Calculations on cubic Y₄PdGa₁₂ in No. 229 with DFT (r2SCAN) yield an Im ε_inter at ħω = 0.5 eV of 107, an Im ε_inter at ħω = 0.75 eV of 73, an Im ε_inter at ħω = 1 eV of 55, an Im ε_inter at ħω = 1.25 eV of 48, an Im ε_inter at ħω = 1.5 eV of 36 and an Im ε_inter at ħω = 2 eV of 28.